Computed values

Q: What does GGA-PBEsol give for ZrMgLi₂Se₄ (No. 10)?
A: The hole mass (harmonic mean over directions) is 0.389 m_e, the shear modulus (Hill average) is 30.03 GPa, the Young's modulus (Hill average) is 74.57 GPa, the Poisson's ratio (Hill average) is 0.241 and the longitudinal speed of sound in a polycrystal is 4.364 km/s.

Task: estimate the r²SCAN result for PbBa₄O₅ (No. 79) (remark: without LO-TO splitting).
Answer: highest zone-center phonon frequency 405 cm⁻¹

Q: What does GGA-PBEsol give for AuRb₃I₄ (No. 65)?
A: The transverse speed of sound in a polycrystal is 0.851 km/s and the elastic Debye temperature is 78.34 K.

Q: What does r2SCAN+SOC give for V₃WC₄ (No. 38)?
A: The formation energy is 0.06 eV per atom.

Task: estimate the GGA-PBEsol result for NiAu3 (C2/m).
Answer: volume 15.5 Å³ per atom

Q: What does HSE give for Na2MnGeS4 (I-4)?
A: The hole mass (harmonic mean over directions) is 2.019 m_e and the largest spin moment on one atom is 4.450 μB.

Q: What does r²SCAN give for L10 PtV (-1% strain applied along the [001] axis) (remark: without LO-TO splitting)?
A: The highest zone-center phonon frequency is 237 cm⁻¹.

Q: What does mBEEF give for AuCuPb₂O₄ (No. 123) (keeping the Ba₂CuAuO₄ lattice)?
A: The density of states within about 0.2 eV of the Fermi level is 0.564 states/eV per atom.